Simulation summary

SrMg2In (No. 129)
functional: r2SCAN meta-GGA
nearest neighbours (Mg–In): 2.97 Å
nearest neighbours (Sr–In): 3.41 Å

LiCuVO4 (Imma)
functional: r2SCAN meta-GGA
formation energy: -2.03 eV per atom

LaY5Sc2 (No. 55)
functional: r2SCAN meta-GGA
electrons per atom (filled shells, La 5d): 2.7
band centre from the Fermi level (filled shells, La 5d): -1.02 eV
electrons per atom (filled shells, La 4f): 0.1
band centre from the Fermi level (filled shells, La 4f): -0.54 eV
electrons per atom (filled shells, Y 4d): 2.1
band centre from the Fermi level (filled shells, Y 4d): -0.91 eV

TiCoPdSn (F-43m), 119Sn Mössbauer spectrum
functional: r2SCAN meta-GGA
isomer shift against CaSnO3 or SnO2 (Sn): 1.24 mm/s
quadrupole splitting (Sn): 0.08 mm/s
field gradient Vzz (Sn): -0.99 ×10²¹ V/m²
field gradient's asymmetry (Sn): 0.00